Computed values

According to optB88-vdW//rev-vdW-DF2, dissociation of adsorbed Al(C₂H₅)I into Al(C₂H₅)* and I* on Al-terminated θ-CuAl₂(001) (remark: this method puts whole depositions too far uphill) has an energy of reaction with all species adsorbed separately of 0.30 eV.
At the binary-encounter-Bethe (BEB) theory on Hartree-Fock orbitals with an ωB97M-V threshold level, gaseous In(hfac) (name: (hexafluoroacetylacetonato)indium) (remark: not checked against measurements) shows an electron-impact TICS at 70 eV of 17.5 Å², an electron-impact TICS at 100 eV of 18.6 Å², an electron-impact TICS at 200 eV of 16.8 Å², an electron-impact TICS at 500 eV of 11.1 Å² and an electron-impact TICS at 1000 eV of 7.05 Å².
According to harmonic transition-state theory on optB88-vdW//rev-vdW-DF2, the reaction Ti(N(CH3)2)2Cl2* + H* → Ti(N(CH3)2)Cl2* + HN(CH3)2* on N/Ti-terminated TiN(100) (remark: the same calculation in rev-vdW-DF2 missed its lab check on barriers; the saddle is only one stage's, and another may be higher; DFT didn't follow the whole path) has a log10 of the forward reaction rate per site in s⁻¹ at unit coverages and 200 °C of -2.0, a log10 of the forward reaction rate per site in s⁻¹ at unit coverages and 300 °C of 0.8, a log10 of the forward reaction rate per site in s⁻¹ at unit coverages and 400 °C of 2.8 and a log10 of the reverse rate constant in s⁻¹ at 300 °C, per site at unit coverages of 5.1.
At the r2SCAN with semicore states level, an O atom (bonded to 1 In, 1 Ga and 1 Zn at 1.84 to 2.10 Å) in amorphous multicomponent oxide with In, Ga and Zn cations in a mole ratio of 4:2:3 (sample 4, generated by quenching, no defect introduced) (remark: such values missed their lab check; a learned potential made the glass) shows a ¹⁷O quadrupole coupling C_Q (eQV_zz/h) of 4.54 MHz.
At the r2SCAN meta-GGA level, monoclinic (P21/c) ZrO2 with La on 3.12% of the cation sites, Gd on 3.12% of the cation sites and compensating vacancies on 1.56% of the O sites (stress-free, one quasi-random Zr30LaGdO63 cell) (remark: not checked against measurements) shows a mean electronic dielectric constant of 4.80.
According to rev-vdW-DF2, the N(CH₃)₃/Pt(111) adsorption system has a ΔZPE_ads of 0.06 eV, a net QTAIM charge on the adsorbate of 0.28 e, a ΔΦ (after minus before adsorption) at one adsorbate per 1.29 nm² of -1.16 eV and a largest harmonic frequency of the adsorbed species of 3009 cm-1.
According to HSE06 + transition-state theory with a kT/h prefactor, an O-vacancy defect near the Hf₀.₅Zr₀.₅O₂(100) (orthorhombic)/Al₂O₃ (amorphous) interface (0.7 Å into the amorphous Al2O3 from interface 1, total charge +2, reaction: H in the O vacancy + H on a nearby anion → the vacancy + H2) (remark: one path at one site in one model; the reactants have a lower arrangement; not checked against measurements) has an order of magnitude, log10(k/s⁻¹), of the forward rate with zero-point vibrational energy correction at 125 °C of 6.8 and an order of magnitude, log10(k/s⁻¹), of the forward rate with zero-point vibrational energy correction at 400 °C of 9.6.
At the r2SCAN+rVV10 level, a (0001)-cut slab of B4 (wurtzite, P63mc) AlN with 6 cationic layers and vacuum on both sides ((2×2) surface cell, NH₂⁻ on the positive face and H⁺ on the negative face, 3 of each added per 33 Å²) (remark: not checked against measurements) shows a separation of cation layers 1 and 2 (layer 1 at the face with positive polarization charge) of 2.498 Å, a separation of cation layers 2 and 3 (layer 1 at the face with positive polarization charge) of 2.496 Å, a separation of cation layers 3 and 4 (layer 1 at the face with positive polarization charge) of 2.496 Å, a separation of cation layers 4 and 5 (layer 1 at the face with positive polarization charge) of 2.496 Å and a separation of cation layers 5 and 6 (layer 1 at the face with positive polarization charge) of 2.500 Å.
According to HSE06 hybrid DFT, titanium at an interstitial site (Tiᵢ) in ZnInGaO₄ [No. 160] (remark: a lower state may be missing; less sure for a partly filled d or f shell; the host's gap may be too narrow; the guest may have taken a host atom's site; this method missed its lab check) has an Ec − ε(4+/3+) of 0.56 eV.
According to RPBE//r2SCAN+rVV10, the reaction H2(g) + Cl* → H* + HCl(g) (exchange with a surface group; the two bonds swap partners) at a surface Ge atom on Ge(001)-2x1:Cl (2.56 nm² supercell) (remark: not checked against measurements) has a precursor-state adsorption energy before reaction (negative = bound) of 0.02 eV, a ΔE_rxn from the separated reactants to the separated products of 0.34 eV, a reaction energy ΔE, separated reactants → adsorbed products (before desorption) of 0.89 eV and an energy cost of desorbing the gaseous product from the surface of -0.55 eV.
At the r2SCAN meta-GGA level, an O atom (neighbours Zn at 1.95 Å (which has 4 O), In at 2.09 Å (5 O), In at 2.11 Å (5 O); 2.64 Å from the defect) at an O vacancy (charge +1; the missing O was bonded to 2 In and 1 Zn; nearest metals In at 1.9 Å, In at 2.0 Å, Zn at 2.1 Å, Zn at 3.4 Å and Zn at 3.4 Å) in In-Zn-O in the amorphous phase (In:Zn at. ratio 1:1) (remark: a learned potential made the glass; it may ionize in a larger cell; this form is never the stable one in HSE06) shows a s-orbital spin population in the atom's PAW sphere of 0.006 electrons and an α minus β p-electron population in the atom's PAW sphere of 0.032 electrons.
According to HSE06 hybrid DFT, Li-V co-doped wurtzite AlN with 4.17% Li and 4.17% V on the cation sites (zero external stress, random alloy modelled by one Al₄₄Li₂V₂N₄₈ SQS) (remark: the same calculation in r2SCAN+rVV10 missed its lab check) has a high-frequency dielectric constant perpendicular to the c axis of 4.38 and an electronic contribution-only relative permittivity ε∞,33, 3 ∥ c of 4.61.
At the LC-ωPBE-D3(BJ)/SMD//B3LYP-D4 level, the aqueous cleavage of the Ge-O bond of Ge(OH)2F-OGe(OH)3 (a cluster model of GeO2) by water (3 further explicit waters, in pure water, associative path) (remark: this method missed its lab check) shows a Gibbs energy of activation at 25 °C taken as the largest increase from the reactants or any preceding minimum of 23.0 kJ mol⁻¹ and a log10(k_Eyring/s⁻¹) per bond at 25 °C in pure water of 8.8.
According to HSE06 hybrid DFT, the complex formed by a fluorine atom occupying a nitrogen lattice site and a gallium vacancy defect (FN–VGa) in alpha-GaN (charge +2, spin 3/2, about Cs symmetry, nucleus: Ga with 4 N at 1.93 to 1.94 Å, 1.93 Å from the atom with the most spin, mean of 2 alike, the higher in isotropic coupling's size of 2 such) (remark: a state with opposed spins is lower; the ground state is unsure; the isotropic part lacks core polarization) has a gallium-69 hyperfine parameter along the principal axis of weakest coupling of -35.8 MHz, a ⁶⁹Ga principal hyperfine coupling constant (second largest in magnitude) of -35.8 MHz and a gallium-69 hyperfine parameter along the principal axis of strongest coupling of -37.0 MHz.
At the r2SCAN + Landauer transport level, the (21-33) twin boundary in hcp Zr (remark: this method missed its lab check; may depend on the cell's size) shows an area-specific resistance of 2.58 fΩ m², a R̄ of 57.0 % and a ballistic Landauer conductance per unit area of 0.2210 ×10¹⁵ S/m².
According to LAK on r2SCAN geometries, SiGe (F-43m) with Bi on 6.25% of the Si sites (1.5×10²¹ cm⁻³) (ordered alloy, periodic array of neutral dopants, at the undoped r2SCAN lattice, no spin-orbit coupling) (remark: not checked against measurements; the mass is rough, as the band is strongly mixed) has a Fermi-surface band velocity as a fraction of the undoped band's, corrected for folding by the dopant superlattice of 0.97.